First-principles data

[DFT (r2SCAN)] 2H-BaNiO3 (P63/mmc, no. 194): orientationally averaged effective hole mass (harmonic average) = 2.072 mₑ
[r2SCAN+D3(BJ)] Mo3 S6 Se2 W1 (Imm2, no. 44): orientationally averaged effective hole mass (harmonic average) = 0.759 mₑ
[SOGGA] n-decane (C10H22): orientationally averaged effective hole mass (harmonic average) = 2.417 mₑ
[DFT (PBEsol)] Mg3Zn3SeTe5 (P3m1): orientationally averaged effective hole mass (harmonic average) = 0.336 mₑ
[rev-vdW-DF2] dimorphite (As4S3), at 1.5 GPa: orientationally averaged effective hole mass (harmonic average) = 0.488 mₑ
[DFT (LDA)] Ba1 F6 Sn1 (Fm-3m, no. 225) (remark: doubtful): orientationally averaged effective hole mass (harmonic average) = 8.995 mₑ
[DFT (r2SCAN)] Li1 Lu2 Nb1 O6 (P21/c, no. 14), +1.6% biaxial strain in the (010) plane, other dimensions held (remark: doubtful): orientationally averaged effective hole mass (harmonic average) = 2.465 mₑ
[rVV10] C6H3I3 (P212121, no. 19), at 1.5 GPa: orientationally averaged effective hole mass (harmonic average) = 1.242 mₑ
[DFT (r2SCAN)] Ba1 Bi2 Sr1 Zn1 (Cmc21, no. 36) (remark: doubtful: the gap is so narrow that the bands may be inverted): orientationally averaged effective hole mass (harmonic average) = 0.147 mₑ
[DFT (r2SCAN)] Ga1 O8 Pb4 Ta1 (Cmmm, no. 65), at 4 GPa: orientationally averaged effective hole mass (harmonic average) = 0.523 mₑ
[DFT (r2SCAN)] Bi2ScS4I (C2/m) (remark: doubtful): orientationally averaged effective hole mass (harmonic average) = 0.544 mₑ
[MGGAC] Mg2PbZnTe4 (Cm): orientationally averaged effective hole mass (harmonic average) = 0.580 mₑ
[r2SCAN+rVV10] Sn4TeS7 (P3m1): orientationally averaged effective hole mass (harmonic average) = 0.514 mₑ
[r2SCAN+rVV10] C28H32CdO9 (C2, no. 5), at 3 GPa (remark: doubtful): orientationally averaged effective hole mass (harmonic average) = 5.293 mₑ
[DFT (r2SCAN)] Ag2 O3 Si1 (P212121, no. 19), +1.6% uniaxial strain along [010], other dimensions held: orientationally averaged effective hole mass (harmonic average) = 2.148 mₑ, E(ε) − E(0) = 0.875 meV/atom, uniaxial normal stress (compression negative) = 1.685 GPa
[DFT (r2SCAN)] LaMnSbO6 (P312), at 9 GPa (remark: doubtful): orientationally averaged effective hole mass (harmonic average) = 2.644 mₑ